Simulation summary

When Pb2O(SO4) (C2/m) is measured, the density is 6.92 g/cm³ (298 K). Calculations on lanarkite (monobasic lead sulfate) with r2SCAN meta-GGA yield a ρ of 6.95 g/cm³, a signed distance to the hull of all other phases (positive above) of -13 meV per atom and a cohesion energy of 4.37 eV atom⁻¹.
Calculations on orthorhombic Hf3PtN (space group Cmcm, #63) with r2SCAN meta-GGA yield a ρ of 15.00 g/cm³, a signed distance to the hull of all other phases (positive above) of -13 meV per atom, a cohesion energy of 7.28 eV atom⁻¹ and an electronic DOS g(EF) of 0.43 per eV per atom.
Calculations on La16OsSi11 (space group P-4) (no spin) with r2SCAN meta-GGA yield a ρ of 5.60 g/cm³, a cohesion energy of 5.06 eV atom⁻¹ and an electronic DOS g(EF) of 0.186 per eV per atom.
Calculations on NiAsO3 (space group P-31m) with r2SCAN+U yield a ρ of 4.80 g/cm³ and a signed distance to the hull of all other phases (positive above) of 89 meV per atom.
With r2SCAN meta-GGA, we obtain for rhombohedral Fe4RhAl2 (space group R-3m, #166) a ρ of 7.19 g/cm³, a signed distance to the hull of all other phases (positive above) of 85 meV per atom, a cohesion energy of 4.83 eV atom⁻¹ and an electronic DOS g(EF) of 0.54 per eV per atom.
Calculations on quaternary Heusler MnCoNiSn (space group F-43m, #216) with r2SCAN+rVV10 yield a ρ of 8.89 g/cm³, a signed distance to the hull of all other phases (positive above) of -15 meV per atom, a cohesion energy of 4.45 eV atom⁻¹ and an electronic DOS g(EF) of 0.24 per eV per atom.
Calculations on orthorhombic Sr3CaS4 (space group Cmmm, #65) with r2SCAN meta-GGA yield a ρ of 3.38 g/cm³, a signed distance to the hull of all other phases (positive above) of 14 meV per atom and a cohesion energy of 4.86 eV atom⁻¹.
Calculations on orthorhombic Ba3CuZn3 (space group Imm2, #44) with r2SCAN+rVV10 yield a ρ of 5.14 g/cm³, a signed distance to the hull of all other phases (positive above) of 49 meV per atom, a cohesion energy of 2.38 eV atom⁻¹ and an electronic DOS g(EF) of 0.73 per eV per atom.
With r2SCAN meta-GGA, we obtain for monoclinic La3O3Se (space group C2/m, #12) a ρ of 6.03 g/cm³, a signed distance to the hull of all other phases (positive above) of 64 meV per atom and a cohesion energy of 6.50 eV atom⁻¹.
Calculations on tetragonal KAg2PS4 (space group I-42m, #121) with r2SCAN meta-GGA yield a ρ of 3.79 g/cm³, a signed distance to the hull of all other phases (positive above) of -19 meV per atom and a cohesion energy of 3.32 eV atom⁻¹.
With r2SCAN+U, we obtain for tetragonal PdTi2O6 (space group P4_2/mnm, #136) a ρ of 5.22 g/cm³ and a signed distance to the hull of all other phases (positive above) of 27 meV per atom.
Calculations on tetragonal TaMnIr2 (space group I4/mmm, #139) with r2SCAN meta-GGA yield a ρ of 17.10 g/cm³, a signed distance to the hull of all other phases (positive above) of -46 meV per atom, a cohesion energy of 6.97 eV atom⁻¹ and an electronic DOS g(EF) of 0.26 per eV per atom.